wurtzite AlN (space group P63mc), Ca on Al's site next to Zn on Al's site, charge 0, spin 1, about C1 symmetry, nucleus: Al with 4 N at 1.86 to 1.90 Å, 1.9 Å from the atom with the most spin, the higher in isotropic coupling's size of 2 such / hybrid DFT (HSE06) (remark: the isotropic part lacks core polarization) / isotropic ²⁷Al HFCC: -13.8 MHz / axial part b of the aluminum-27 hyperfine interaction (A∥ = A_iso + 2b): 0.38 MHz
θ-Al2O3 (space group C2/m), vacancy of Al next to interstitial H, charge -1, spin 1/2, on the Al site with 4 O at a mean 1.77 Å, about Cs symmetry, nucleus: Al with 6 O at 1.85 to 2.04 Å, 1.89 Å from the atom with the most spin, mean of 2 alike / PBEsol on HSE06 geometries (remark: the isotropic part lacks core polarization) / isotropic ²⁷Al HFCC: -22.9 MHz / axial part b of the aluminum-27 hyperfine interaction (A∥ = A_iso + 2b): 0.99 MHz